Simulation summary

[HSE06] a-Y2O3, hydrogen at the oxygen position, site-averaged (remark: this method missed its lab check; a learned potential made the glass): vertical transition level (0 → +1) relative to the valence band maximum = 3.28 eV, E_CBM − ε_vert(0→+1) = 1.95 eV, vertical transition level (-1 → 0) relative to the valence band maximum = 3.71 eV, E_CBM − ε_vert(-1→0) = 1.53 eV
[r²SCAN] amorphous copper-titanium-nickel-nitrogen (63 at.% Cu, 14 at.% Ti, 7 at.% Ni and 16 at.% N) (remark: a learned potential made the glass; the alloy has partly unmixed; some cells are partly ordered; this method failed its lab check): total thermal conductivity at 600 K = 11.9 W/m·K